First-principles data

DFT-r2SCAN gives Ag4Ga3Al (C2/m) a number of 4d electrons per silver atom in filled states of 9.8, an occupied Ag 4d band center relative to the Fermi level of -5.44 eV, a number of 4s electrons per gallium atom in filled states of 1.3, an occupied Ga 4s band center relative to the Fermi level of -6.09 eV, a number of 4p electrons per gallium atom in filled states of 2.3 and an occupied Ga 4p band center relative to the Fermi level of -3.93 eV.

DFT-r2SCAN gives Ba7Ta3O15 (P1) a number of 5p electrons per barium atom in filled states of 5.9, a centre of gravity of the occupied Ba 5p states with respect to the top of the valence band of -10.69 eV, a number of 5d electrons per tantalum atom in filled states of 2.5, a centre of gravity of the occupied Ta 5d states with respect to the top of the valence band of -3.07 eV, a number of 2p electrons per oxygen atom in filled states of 5.1 and a centre of gravity of the occupied O 2p states with respect to the top of the valence band of -1.76 eV.

r2SCAN+rVV10 predicts that triclinic C8H12CuN18O6 (P-1, No. 2) has a number of 3d electrons per copper atom in filled states of 9.3, a centre of gravity of the occupied Cu 3d states with respect to the top of the valence band of -2.23 eV, a number of 2p electrons per carbon atom in filled states of 2.5, a centre of gravity of the occupied C 2p states with respect to the top of the valence band of -5.50 eV, a number of 2p electrons per oxygen atom in filled states of 4.5 and a centre of gravity of the occupied O 2p states with respect to the top of the valence band of -3.30 eV.

DFT-r2SCAN gives wolframite-type ScTaO4 a number of 3d electrons per scandium atom in filled states of 1.1, a centre of gravity of the occupied Sc 3d states with respect to the top of the valence band of -2.64 eV, a number of 5d electrons per tantalum atom in filled states of 2.3, a centre of gravity of the occupied Ta 5d states with respect to the top of the valence band of -3.47 eV, a number of 2p electrons per oxygen atom in filled states of 4.9 and a centre of gravity of the occupied O 2p states with respect to the top of the valence band of -2.08 eV.

r2SCAN+U+rVV10 predicts that cubic C3H3LiMnO6 (P2_13, No. 198) has a number of 2p electrons per oxygen atom in filled states of 4.8 and a centre of gravity of the occupied O 2p states with respect to the top of the valence band of -4.46 eV.

r2SCAN+rVV10 predicts that triclinic C16H10O10Zn2 (P-1, No. 2) has a number of 2p electrons per oxygen atom in filled states of 4.8 and a centre of gravity of the occupied O 2p states with respect to the top of the valence band of -4.00 eV.

DFT-r2SCAN predicts that trigonal BiScOsO6 (P-31c, No. 163) has a number of 6s electrons per bismuth atom in filled states of 1.8, an occupied Bi 6s band center relative to the Fermi level of -9.05 eV, a number of 6p electrons per bismuth atom in filled states of 1.2, an occupied Bi 6p band center relative to the Fermi level of -5.12 eV, a number of 3d electrons per scandium atom in filled states of 1.2 and an occupied Sc 3d band center relative to the Fermi level of -4.18 eV.

DFT-r2SCAN gives tetragonal TiIrGa5 (P4/mmm, No. 123) a number of 4p electrons per gallium atom in filled states of 2.1 and an occupied Ga 4p band center relative to the Fermi level of -4.48 eV.

DFT-r2SCAN gives orthorhombic Bi2MnPtO8 (Cmmm, No. 65) a number of 5d electrons per platinum atom in filled states of 7.6, an occupied Pt 5d band center relative to the Fermi level of -4.11 eV, a number of 2p electrons per oxygen atom in filled states of 4.9 and an occupied O 2p band center relative to the Fermi level of -3.98 eV.

r2SCAN+rVV10 gives monoclinic C2H8NCl (P2_1/m, No. 11) a number of 3p electrons per chlorine atom in filled states of 5.7 and a centre of gravity of the occupied Cl 3p states with respect to the top of the valence band of -0.41 eV.

r2SCAN+rVV10 predicts that monoclinic Rb3TbY2S6 (C2/m, No. 12) has a number of 4p electrons per rubidium atom in filled states of 6.0, a centre of gravity of the occupied Rb 4p states with respect to the top of the valence band of -10.10 eV, a number of 5d electrons per terbium atom in filled states of 1.8, a number of 4d electrons per yttrium atom in filled states of 1.7, a number of 3p electrons per sulfur atom in filled states of 5.0 and a centre of gravity of the occupied S 3p states with respect to the top of the valence band of -1.40 eV.

DFT-r2SCAN predicts that monoclinic Fe5Co4Ge (C2/m, No. 12) has a number of 3d electrons per iron atom in filled states of 6.7, an occupied Fe 3d band center relative to the Fermi level of -3.11 eV, a number of 3d electrons per cobalt atom in filled states of 7.8, an occupied Co 3d band center relative to the Fermi level of -2.67 eV, a number of 4s electrons per germanium atom in filled states of 1.5 and an occupied Ge 4s band center relative to the Fermi level of -10.08 eV.

r2SCAN+rVV10 predicts that orthorhombic LaAuSnTe3 (Cmcm, No. 63) has a number of 5d electrons per lanthanum atom in filled states of 2.0, a number of 4f electrons per lanthanum atom in filled states of 0.2, a centre of gravity of the occupied La 4f states with respect to the top of the valence band of -1.47 eV, a number of 5d electrons per gold atom in filled states of 9.7, a centre of gravity of the occupied Au 5d states with respect to the top of the valence band of -4.25 eV and a number of 5s electrons per tin atom in filled states of 1.9.

DFT-r2SCAN gives orthorhombic BaMg4Ga (Pmma, No. 51) a number of 5p electrons per barium atom in filled states of 6.0, an occupied Ba 5p band center relative to the Fermi level of -14.03 eV, a number of 4s electrons per gallium atom in filled states of 1.7, an occupied Ga 4s band center relative to the Fermi level of -6.32 eV, a number of 4p electrons per gallium atom in filled states of 3.9 and an occupied Ga 4p band center relative to the Fermi level of -2.18 eV.

DFT-r2SCAN gives rhombohedral Sc4In3 (R-3, No. 148) a number of 3d electrons per scandium atom in filled states of 1.8, an occupied Sc 3d band center relative to the Fermi level of -1.33 eV, a number of 5s electrons per indium atom in filled states of 1.2, an occupied In 5s band center relative to the Fermi level of -5.89 eV, a number of 5p electrons per indium atom in filled states of 2.6 and an occupied In 5p band center relative to the Fermi level of -2.22 eV.

DFT-r2SCAN predicts that hexagonal VNi6Cu2 (P-62m, No. 189) has a number of 3d electrons per vanadium atom in filled states of 4.0, an occupied V 3d band center relative to the Fermi level of -2.73 eV, a number of 3d electrons per nickel atom in filled states of 8.9, an occupied Ni 3d band center relative to the Fermi level of -1.89 eV, a number of 3d electrons per copper atom in filled states of 9.7 and an occupied Cu 3d band center relative to the Fermi level of -2.96 eV.

r2SCAN+U+rVV10 gives triclinic Rb2MnGeI6 (P1, No. 1) a number of 4p electrons per germanium atom in filled states of 1.9, a number of 5p electrons per iodine atom in filled states of 5.5 and a centre of gravity of the occupied I 5p states with respect to the top of the valence band of -1.55 eV.

DFT-r2SCAN gives monoclinic Dy3Co2Ge4 (C2/m, No. 12) a number of 4p electrons per germanium atom in filled states of 2.9 and an occupied Ge 4p band center relative to the Fermi level of -3.06 eV.

DFT-r2SCAN gives cubic Mn9Co7 (Pm-3m, No. 221) a number of 3d electrons per manganese atom in filled states of 5.7, an occupied Mn 3d band center relative to the Fermi level of -2.33 eV, a number of 3d electrons per cobalt atom in filled states of 7.9 and an occupied Co 3d band center relative to the Fermi level of -1.80 eV.

r2SCAN+rVV10 gives rhombohedral Cs3AuS2 (R-3c, No. 167) a number of 5p electrons per cesium atom in filled states of 6.0, a centre of gravity of the occupied Cs 5p states with respect to the top of the valence band of -8.53 eV, a number of 5d electrons per gold atom in filled states of 9.6, a centre of gravity of the occupied Au 5d states with respect to the top of the valence band of -3.25 eV, a number of 3p electrons per sulfur atom in filled states of 5.2 and a centre of gravity of the occupied S 3p states with respect to the top of the valence band of -1.36 eV.

r2SCAN+rVV10 predicts that rhombohedral TlDyTe2 (R-3m, No. 166) has a number of 6s electrons per thallium atom in filled states of 1.9, a centre of gravity of the occupied Tl 6s states with respect to the top of the valence band of -5.49 eV, a number of 6p electrons per thallium atom in filled states of 1.0, a number of 5d electrons per dysprosium atom in filled states of 1.9, a number of 5s electrons per tellurium atom in filled states of 1.7 and a centre of gravity of the occupied Te 5s states with respect to the top of the valence band of -11.33 eV.

r2SCAN+rVV10 gives orthorhombic Cs2TlBr5 (Pnma, No. 62) a number of 5p electrons per cesium atom in filled states of 6.0, a centre of gravity of the occupied Cs 5p states with respect to the top of the valence band of -6.73 eV, a number of 6s electrons per thallium atom in filled states of 1.1, a centre of gravity of the occupied Tl 6s states with respect to the top of the valence band of -5.89 eV, a number of 6p electrons per thallium atom in filled states of 1.4 and a number of 4p electrons per bromine atom in filled states of 5.5.

r2SCAN+rVV10 predicts that monoclinic Rb2Cr2GeSe6 (C2/m, No. 12) has a number of 4p electrons per germanium atom in filled states of 2.2, a number of 4p electrons per selenium atom in filled states of 4.7 and a centre of gravity of the occupied Se 4p states with respect to the top of the valence band of -2.35 eV.

DFT-r2SCAN predicts that rhombohedral Zr2Ti3Ru (R-3m, No. 166) has a number of 4d electrons per zirconium atom in filled states of 3.2, an occupied Zr 4d band center relative to the Fermi level of -1.24 eV, a number of 3d electrons per titanium atom in filled states of 2.9, an occupied Ti 3d band center relative to the Fermi level of -1.34 eV, a number of 4d electrons per ruthenium atom in filled states of 7.4 and an occupied Ru 4d band center relative to the Fermi level of -2.58 eV.